## Li2Ag4S3 (space group P-3m1)
PBE+D3(BJ) results
enthalpy of formation: -0.33 eV per atom

## Mg5ZnO6 (space group Cmmm)
PBEsol results
enthalpy of formation: -2.59 eV per atom

## YIn2AlN4 (space group I4/mmm)
PBE results
remark: doubtful: it includes the strain energy of another functional's geometry
enthalpy of formation: -0.42 eV per atom

## ordered Sn0.75Ge0.25Se2 (space group P2/m)
MACE-MPA-0+D3(BJ) (machine-learned potential) results
enthalpy of formation: -0.35 eV per atom

## CdZnHf4O10 (space group Amm2)
r2SCAN results
enthalpy of formation: -3.24 eV per atom

## InPbI3 (space group Cmcm)
PBEsol results
enthalpy of formation: -0.72 eV per atom

## NaYO2 (space group R-3m)
MACE-MPA-0 (machine-learned potential) results
enthalpy of formation: -2.92 eV per atom

## CuAuSn8 (space group C222)
PET-OMat-S (machine-learned potential) results
enthalpy of formation: -0.04 eV per atom

## TaHfTe4 (space group P2/m)
SCAN results
remark: doubtful: it includes the strain energy of another functional's geometry
enthalpy of formation: -0.53 eV per atom

## Y2In5N7 (space group R-3m)
PBE results
remark: doubtful: it includes the strain energy of another functional's geometry
enthalpy of formation: -0.27 eV per atom

## V4TaC5 (space group I4/mmm)
PBEsol results
enthalpy of formation: -0.52 eV per atom

## KAlZr2O6 (space group Amm2), relaxed from the Cm phase
MACE-MPA-0 (machine-learned potential) results
enthalpy of formation: -2.92 eV per atom

## Ga3AlAs3Bi (space group Amm2)
r2SCAN results
enthalpy of formation: -0.33 eV per atom

## TiGe3O8 (space group C2/m)
MACE-MPA-0 (machine-learned potential) results
enthalpy of formation: -2.12 eV per atom

## ordered HfSe1.2Te0.8 (space group P3m1)
r2SCAN results
remark: doubtful: it includes the strain energy of another functional's geometry
enthalpy of formation: -1.31 eV per atom

## CdTe (space group P63/mmc)
PBE+D4 results
enthalpy of formation: -0.23 eV per atom
measured: CdTe (zincblende, F-43m): formation enthalpy -100 kJ/mol